Simulation summary

According to DFT-PBEsol, a rhombohedral Ti2RhC(11-20) slab in R-3m (4.4 Å thin film) has a work function of 3.86 eV.
At the GFN1-xTB (tight binding) level, orthorhombic Ga4Al2As5P in C222 shows a bulk modulus of 61 GPa.
At the OFR2 level, a Sb atom occupying a Ge lattice site in trigonal TaGe2 in P3_212 (1 of 18 replaced) (remark: doubtful: it includes the strain energy of another functional's geometry) shows a substitution energy of 0.96 eV.
At the DFT-HSE06 level, the neutral Mg vacancy in tetragonal Mg2Pt9Sb in P4/mmm (24-atom host supercell) shows a density of states within about 0.4 eV of the Fermi level of 0.523 states/eV per atom.
According to SOGGA11, SrNi3 in R-3m (remark: doubtful: it includes the strain energy of another functional's geometry) has an energy of formation of 0.08 eV/atom.
According to DFT-PBEsol, a Be atom occupying a Ga lattice site (4-fold site) in monoclinic Ga2O3 (1 of 16 replaced) has a net spin moment of the cell of 1 μB and a largest spin moment on one atom of 0.159 μB.
At the N12 level, orthorhombic Cs2Li2CdHgSe4 in C222 shows a bulk modulus of 22 GPa.
At the DFT-HSE06 level, a B atom occupying a Si lattice site in γ-Y2Si2O7 in P2_1/c (1 of 8 replaced) shows a calculated widest gap near the Fermi level of 4.141 eV, a calculated gap between filled and empty levels of 2.191 eV, a net spin moment of the cell of 1 μB and a largest spin moment on one atom of 0.530 μB.
According to PBEsol+D3, a tetragonal Cs2SnCl3Br(100) slab in I4mm (8.2 Å thin film) has an ionization energy of 4.52 eV.
At the DFT-r2SCAN level, Ni substituting for Cu in Rh3Cu in I4/mmm (1 in 8) shows a substitution energy of 0.11 eV.
At the DFT-PBEsol level, a neutral Zn antisite on the Pt site in orthorhombic Pt2Cu5Zn in Pbam (32-atom supercell, referenced to the pure elements) shows a defect formation energy of 0.62 eV.
At the DFT-PBEsol level, triclinic Zr3Ge in P1 shows a density of states within about 0.4 eV of the Fermi level of 0.973 states/eV per atom.
At the TASK level, rhombohedral Ca2BiSbO6 in R3 shows a calculated widest gap near the Fermi level of 3.559 eV and a calculated gap between filled and empty levels of 3.559 eV.
According to DFT-PBEsol, the (100) surface of NaCuF3 in Pnma (8.3 Å film) has a net moment of 0.18 μB/atom.
According to DFT-r2SCAN, a neutral Mn antisite on the Pd site in tetragonal MnPd2Ga in I4/mmm (32-atom supercell, referenced to the pure elements) has a defect formation energy of 0.94 eV.
At the DFT (LDA) level, a sheet of W2S2SeTe in Cm (1 layer) shows a calculated band gap of 1.50 eV.